First-principles data

compound & functional & Hirshfeld charge on the Pt in the first product [e] & O-H distance (new bond in the second product) [Å] & O-H Mayer bond order (new bond in the second product) & Hirshfeld charge on the O in the second product [e] \\
\hline
the gas-phase abstraction Pt(CH3)3Cp + O → Pt(CH2)(CH3)2Cp + OH & ωB97X-D3(BJ) & 0.50 & 0.98 & 0.99 & -0.17 \\